Simulation summary

Compound	Space group	System	Theory	Remark	Result
a single Ru adatom on two layers of pseudomorphic Nb on Mo(110)	-	-	r2SCAN+rVV10	the added element's arrangement is assumed	shortest interatomic distance to Nb at the top of the lowest hopping barrier 2.35 Å; saddle-point height over the outermost atom of the clean surface, lowest-energy hopping path 1.77 Å; QTAIM (Bader) charge at the saddle point of the lowest-barrier hop -0.84 e; absolute Hirshfeld spin moment of the adatom at the saddle point of the easiest hop 0.00 Bohr magnetons
the aqueous cleavage of the Si-O bond of SiF3-OSiF3 (a cluster model of SiO2) by water	-	3 further explicit waters, in pure water, associative path	PBE0-D3(BJ)/SMD//B3LYP-D4	this method missed its lab check; the change with temperature is unreliable	common logarithm of the transition-state theory (TST) rate per bond per second in pure water at 80 °C 8.0; common logarithm of the transition-state theory (TST) rate per bond per second in pure water at 160 °C 7.4
beta-Si₃N₄	P6₃/m, no. 176	substitutional gold on the silicon site, total magnetic moment 0 μB for q = -1 and 1 μB for q = -2, metastable configuration at q = -1	HSE06	a lower electronic state was found; from an extrapolated curve; such barriers missed their lab check, and real ones can be far lower	classical hole capture barrier at charge -2 from the configuration coordinate diagram 1.06 eV
reaction C2* → 2 C* on Mo/N-terminated β-Mo2N(001)	-	-	optB88-vdW//rev-vdW-DF2	not checked against measurements	ΔEr (each adsorbed species calculated separately) -1.42 eV
the reaction CHC(O)CHCO* + O* → CC(O)CHCO* + OH* on Ru(10-11)	-	-	rev-vdW-DF2	this method missed its lab check	reaction barrier referenced to the separately adsorbed reactants 1.61 eV
Ti-doped tetragonal ZrO₂ (P42/nmc) with 37.5% of the cation sites substituted	-	cell and ions relaxed to zero stress, single Zr₂₀Ti₁₂O₆₄ SQS cell	r2SCAN+rVV10	the tetragonal cell is distorted, and is tetragonal only on average	average Bader charge of Ti 2.35 e; average Bader charge of Zr 2.69 e; average Bader charge of O -1.28 e
Pd on W's site in free-standing monolayer 2H-WS2	-	-	HSE06	the spin is unsure; may be a broken-symmetry spin state; such sites, shapes and spins missed their lab check	total spin magnetisation (q = 0) 0.0 Bohr magnetons
InGaZnO₄ in the amorphous phase	-	Zn atom (bonded to 5 O; 2.44 Å from the defect) at interstitial H (charge +1; as a hydroxyl; nearest metals Zn at 2.4 Å, Zn at 2.5 Å, Zn at 2.5 Å, In at 2.7 Å and Ga at 2.9 Å)	HSE06 on r2SCAN geometries	such values missed their lab check; a learned potential made the glass	C_Q(⁶⁷Zn) 23.9 MHz